Calculated properties

| Formula | Space group | experimental value | Theory | Remark | Formation enthalpy [eV per atom] |
|---|---|---|---|---|---|
| ordered K$_2$AgSb$_{0.5}$As$_{0.5}$ | #38 | - | PBEsol | doubtful: it includes the strain energy of another functional's geometry | -0.4 |
| orthorhombic tridymite (O$_2$Si) | #20 | O2Si (alpha, P3121): formation enthalpy = -910.94 kJ/mol (298 K) | PBE+D3(BJ) | doubtful: it includes the strain energy of another functional's geometry | -2.8 |
| Pt5SSe5Te4 | Cm | - | PBE+D3(BJ) | - | -0.4 |
| InGa2N3 | Cm | - | PET-OMat-S+D3(BJ) (machine-learned potential) | - | -0.4 |